Simulation summary

LaY7Ni4F32 in Cm
functional: r2SCAN+U
remark: the magnetic order is undecided
maximum magnetic moment on an individual atom: 1.74 Bohr magnetons
magnetization: 0.00 T
E(lowest non-FM order) − E(FM): 0.0 meV per magnetic atom

La3FeO6 in Cmc2_1
functional: r²SCAN
cell volume per atom: 15.8 A^3/atom

Ag2Ga2SeS3 in C2, Mg substituting for Ga
functional: the study of a defect (r2SCAN, against HSE06's band edges)
energy of formation of the defect with the Fermi energy at the gap centre, in the growth limit that favours it: 0.41 eV
mid-gap defect formation energy minimised over sites and allowed chemical potentials: 0.41 eV

Ca3Al3N5 in P-1
functional: GW (G₀W₀@r2SCAN)
calculated band gap: 4.30 eV

magnesium indium telluride (MgIn2Te4) in I-4
functional: HSE06 with spin-orbit coupling where it matters, averaged at 300 K, over all directions
average effective mass of holes with the HSE06 hybrid functional: 0.64 m₀

Bi3(TeO6)(BO3) in P6_3
functional: r²SCAN
net spin moment: 0.00 μB/atom

2H-barium nickel trioxide in P6_3/mmc
functional: r2SCAN+rVV10
net spin moment: 0.00 μB/atom

Dy2InTe in Cmcm
functional: r2SCAN+rVV10
remark: 4f levels left out
calculated band gap: 0.00 eV

Mg31AuC48 in Cm
functional: r²SCAN
formation energy from the elements: 0.15 eV per atom

RuRh2(105) surface in I4/mmm
functional: r²SCAN
surface formation energy: 2.64 J/m2

antiperovskite Pr3InN in Pm-3m, (110) surface
functional: r²SCAN
WF: 2.27 eV

LuYO2(O2) in Cm, (010) facet
functional: the study of adsorption in HSE06 (starting from r2SCAN's structures)
E_ads of OH (HSE06): 0.47 eV

Fe5Pd7 in P4/mmm
functional: GGA-PBEsol
ρ: 10.51 g/cm^3
energy relative to competing phases: 26 meV per atom
DOS at the Fermi level: 0.62 per eV per atom

AlMoO3 in P2_1/m
functional: r²SCAN
calculated band gap: 1.01 eV

fluorite zirconium oxide, no spin
functional: r²SCAN
ρ: 6.21 g/cm^3
cohesive energy of the solid: 7.46 eV per atom
observed: ZrO2 (cubic, Fm-3m): density = 6.09 g/cm³ (approximate); ZrO2 (phase not stated): cohesive energy = 7.573 eV per atom (heats of formation)

MnSi15(CN2)8N16 in P1
functional: r²SCAN
remark: the magnetic order is undecided
maximum magnetic moment on an individual atom: 2.35 Bohr magnetons
magnetization: 0.05 T
E(lowest non-FM order) − E(FM): 0.0 meV per magnetic atom

Ga4GeSb2S in I-42m, (101) surface
functional: r2SCAN+rVV10
surface formation energy: 0.71 J/m2

Rh2CuSb in Fm-3m
functional: r2SCAN+rVV10
cell volume per atom: 14.5 A^3/atom

KInS2 in P6_3/mmc
functional: r²SCAN
formation energy from the elements: -1.13 eV per atom

Zr8Sn4CN3(01-11) surface in P-3m1
functional: r²SCAN
surface formation energy: 1.47 J/m2

Ho2CuSb4 in P-4m2
functional: r2SCAN+rVV10
equilibrium crystal shape (ECS) elongation: 1
flatness of the minimum-surface-energy crystal shape: 1.093
Wulff area ratio A_{hkl}/A_total for the dominant form: 24 %
⟨γ⟩_Wulff: 0.99 J/m2
5 nm particle formation energy: -0.602 eV per atom
sphericity of the Wulff shape: 0.97

PtCd7Si8As4P12 in P1
functional: r2SCANh
formation energy from the elements: -0.26 eV per atom

Zr30(CN2)N34 in Cm, no spin
functional: r²SCAN
cell volume per atom: 12.8 A^3/atom

beta-LiAsSe2(010) surface, atoms: as cut
functional: band alignment in G0W0 (on r2SCAN's bands)
G₀W₀ ionisation potential (IP): 5.45 eV
G0W0 electron affinity: 4.49 eV